Computed values

Calculations on a neutral S vacancy (Vac_S) (site 1 of 8) in Ta2WVS8 [P3m1, No. 156] (36-atom cell, from the pure elements) with HSE06+D3(BJ) (remark: doubtful: it includes the strain energy of another functional's geometry) yield a formation enthalpy of 3.24 eV.

With r2SCAN+SOC, we obtain for a neutral He interstitial in Ba2Ti2O5 [P4/mmm] (36-atom cell, from the pure elements) a formation enthalpy of 1.09 eV.

With r²SCAN, we obtain for a neutral O monovacancy (site 1 of 4) in NaNpCO<sub>5</sub> [Pmn2<sub>1</sub>] (32-atom host supercell, chemical potentials taken from the elemental phases) (remark: doubtful: it includes the strain energy of another functional's geometry) a formation enthalpy of 4.54 eV.

With r²SCAN, we obtain for a neutral Zr monovacancy (15-fold site) in zirconium iridium nitride (Zr<sub>3</sub>IrN) [Cmcm] (30-atom host supercell, chemical potentials taken from the elemental phases) a formation enthalpy of 4.01 eV.

Calculations on a neutral N monovacancy (next to 1 Nb, 1 Ta and 4 Zr) in ordered ZrTa<sub>0.25</sub>Nb<sub>0.75</sub>N<sub>2</sub> [Amm2] (32-atom host supercell, chemical potentials taken from the elemental phases) with GGA-PBEsol yield a formation enthalpy of 3.21 eV.

Calculations on a neutral O interstitial in LaPd2O4 [I41/a] (28-atom cell, from the pure elements) with HSE (remark: doubtful: it includes the strain energy of another functional's geometry) yield a formation enthalpy of 1.77 eV.

With GGA-PBEsol, we obtain for a neutral In monovacancy (11-fold site) in intermetallic ZrIrIn<sub>5</sub> [P4/mmm] (28-atom host supercell, chemical potentials taken from the elemental phases) a formation enthalpy of 0.84 eV.

Calculations on a neutral In-on-Ag antisite defect (site 2 of 2) in intermetallic Sr<sub>5</sub>Ag<sub>2</sub>In [Fmmm] (32-atom host supercell, chemical potentials taken from the elemental phases) with r²SCAN (remark: doubtful: a label or description may not fit the structure that was computed) yield a formation enthalpy of -0.41 eV.

Calculations on a neutral Ge vacancy in GeBrAt [P3m1] (27-atom cell, from the pure elements) with DFT-LDA (remark: doubtful) yield a formation enthalpy of 1.67 eV.

With r²SCAN, we obtain for a neutral P-on-Pt antisite defect (site 1 of 4) in calcium hafnium platinum phosphide (Ca<sub>2</sub>HfPt<sub>7</sub>P<sub>3</sub>) [I-4m2] (26-atom host supercell, chemical potentials taken from the elemental phases) a formation enthalpy of 2.36 eV.

With PET-OMat-S (machine-learned potential), we obtain for a neutral native Ir interstitial in intermetallic Ir<sub>2</sub>Al<sub>3</sub> [P-3m1] (Al-rich limit, 45-atom supercell) a formation enthalpy of 0.12 eV.

Calculations on a neutral La monovacancy in LaBiO<sub>2</sub>Te [I4mm] (25-atom host supercell, chemical potentials taken from the elemental phases) with r²SCAN (remark: doubtful: the cell, or its vacuum, may be too small for this result) yield a formation enthalpy of 9.09 eV.

Calculations on a neutral La monovacancy (site 1 of 4) in intermetallic La<sub>9</sub>ScSn<sub>2</sub> [P4/mmm] (24-atom host supercell, chemical potentials taken from the elemental phases) with DFT-LDA (remark: doubtful: it includes the strain energy of another functional's geometry) yield a formation enthalpy of 1.51 eV.

With GGA-PBEsol, we obtain for a neutral H interstitial in MnB<sub>2</sub>TiO<sub>6</sub> [R-3] (40-atom host supercell, chemical potentials taken from the elemental phases) a formation enthalpy of 1.25 eV.

Calculations on a neutral Pd monovacancy (site 2 of 3) in intermetallic Ba<sub>2</sub>SrPd<sub>4</sub>Sn<sub>3</sub> [P-4m2] (30-atom host supercell, chemical potentials taken from the elemental phases) with r²SCAN yield a formation enthalpy of 1.26 eV.

Calculations on a neutral Hf monovacancy in hafnium titanium germanide (HfTi<sub>2</sub>Ge<sub>2</sub>) [P4/mbm] (30-atom host supercell, chemical potentials taken from the elemental phases) with PET-MAD-S 1.6 (machine-learned potential) yield a formation enthalpy of 2.86 eV.